Computed values

| formula | symmetry | system | functional | result |
|---|---|---|---|---|
| titanium aluminum silicide TiAl₂Si | I4/mmm, tetragonal | (112) facet | r2SCAN | E_vac − EF 4.26 eV |
| intermetallic Ti₃Mo₂Tc₂ (101̄4) surface | R3̄m, rhombohedral | - | r2SCAN | E_surf 2.91 J/m² |
| CsGe₄Nb₁₆Te₁₆ | P4/m, tetragonal | - | r²SCAN+rVV10 | theoretical bandgap energy 0.00 eV |
| intermetallic Rh₅AgSn₂ | I4₁/amd, tetragonal | - | r2SCAN | mean atomic volume 15.5 Å3/atom |